DFT results

Calculations on Rb2TlMg2Br7 in I4/mmm with hybrid DFT (HSE06) yield a computed direct band gap of 5.03 eV, a computed band gap in the presence of spin-orbit coupling of 4.47 eV and a computed smallest same-k valence-to-conduction gap with SOC of 4.71 eV.
Calculations on FrPaO3 in Pm-3m with hybrid DFT (HSE06) yield a computed direct band gap of 4.65 eV, a computed band gap in the presence of spin-orbit coupling of 3.69 eV and a computed smallest same-k valence-to-conduction gap with SOC of 4.10 eV.
Calculations on pyrite-type magnesium ditelluride with GW (G0W0@r2SCAN) yield a computed direct band gap of 2.18 eV, a Z(VBM) of 0.77, a Z(CBM) of 0.77, a computed band gap in the presence of spin-orbit coupling of 2.10 eV and a computed smallest same-k valence-to-conduction gap with SOC of 2.10 eV.
Calculations on Rb2Ti4H3F21 in P-1 with hybrid DFT (HSE06) yield a computed direct band gap of 6.91 eV and a computed band gap in the presence of spin-orbit coupling of 6.90 eV.